First-principles data

With r²SCAN, we obtain for CrB-type YSi an average vacancy-set energy of 2.14 eV.
Calculations on LaMg₂Ni (Cmcm, orthorhombic) with r²SCAN yield an average vacancy-set energy of 1.44 eV.
With r²SCAN, we obtain for LaMnSi₂ (Cmcm, orthorhombic) an average vacancy-set energy of 1.08 eV.
With r²SCAN, we obtain for Ti₂SnSi₃ (C222₁, orthorhombic) an average vacancy-set energy of 1.74 eV.
With GGA-PBEsol, we obtain for Y₂NiGaSn₅ (Amm2, orthorhombic) an average vacancy-set energy of 1.19 eV.
Calculations on MoAl₄ (Cm, monoclinic) with r²SCAN yield an average vacancy-set energy of 1.77 eV.
With r²SCAN, we obtain for Ac₂HgIn (Pmma, orthorhombic) an average vacancy-set energy of 0.78 eV.
Calculations on Co (Fm3̄m, cubic) with r²SCAN yield an average vacancy-set energy of 1.81 eV.
Calculations on TaRh (P4/mmm, tetragonal) with r²SCAN yield an average vacancy-set energy of 2.22 eV.
Calculations on ScZr₂Sn (P4/mmm, tetragonal) with r²SCAN yield an average vacancy-set energy of 1.62 eV.
With r²SCAN, we obtain for La3NiZn3 (Cmcm) an average vacancy-set energy of 1.09 eV.
Calculations on ErTiSi (P4/nmm, tetragonal) with r²SCAN yield an average vacancy-set energy of 2.54 eV.
Calculations on La₃Pd₄Ge₄ (Immm, orthorhombic) with r²SCAN yield an average vacancy-set energy of 1.63 eV.
With r²SCAN, we obtain for VSb2 (I4/mcm) an average vacancy-set energy of 0.32 eV.
With r²SCAN, we obtain for LiSr₂Ge₃ (Fmmm, orthorhombic) an average vacancy-set energy of 1.28 eV.
With r²SCAN, we obtain for inverse Heusler Fe₂NiGa an average vacancy-set energy of 0.63 eV.
With r²SCAN, we obtain for ScMnAl₄ (I4/mmm, tetragonal) an average vacancy-set energy of 1.42 eV.
Calculations on Mn₃Al₂Ge (C2/m, monoclinic) with r²SCAN yield an average vacancy-set energy of 1.11 eV.
Calculations on Mn₅Co₆Ga (Cmmm, orthorhombic) with r²SCAN yield an average vacancy-set energy of 1.58 eV.
Calculations on CoNi₇Si₈ (P1̄, triclinic) with r²SCAN yield an average vacancy-set energy of 1.52 eV.
Calculations on FeCo3Al2 (P-3m1) with r²SCAN yield an average vacancy-set energy of 1.66 eV.
With r²SCAN, we obtain for Mn₂Al₅ (P6₃/mmc, hexagonal) an average vacancy-set energy of 0.16 eV.
With r²SCAN, we obtain for Co7Ni3 (Amm2) an average vacancy-set energy of 1.82 eV.
With r²SCAN, we obtain for LaPdIn₂ (Cmcm, orthorhombic) an average vacancy-set energy of 1.09 eV.